* Ga₂In₂AsSb₃ in P3m1: DFT-PBEsol bulk modulus 48 GPa
* Nb₄InC₂Bi(112̄0) surface in P6̄m2, 4.9 Å thick film: DFT-r2SCAN density of states within about 0.2 eV of the Fermi level 0.589 states/eV per atom
* IrTi₃O in I4/mcm, indium substitutional on iridium (In_{Ir}), 1 out of 8: SOGGA density of states within about 0.4 eV of the Fermi level 0.866 states/eV per atom
* In₄Se₃S in P2/m, 2D slab, layer count 1: HSE06+D3 (remark: doubtful) hole mass (harmonic mean over directions) 3.860 m_e